Simulation summary

HSE06-D3(BJ)//r²SCAN+rVV10 run on Ge(111)-H surface, neutral S atom on Ge's site, 1.25 nm² cell (remark: r2SCAN+rVV10 missed its lab check; includes a rearrangement of the surface) finished: energy of segregation from the 8th to the 2nd atomic layer (negative when favoured) = -0.56 eV, energy change on moving the substituent from the eighth atomic layer to the third (negative if favourable) = -0.04 eV, layer-8-to-layer-4 segregation energy, negative if favored = 0.00 eV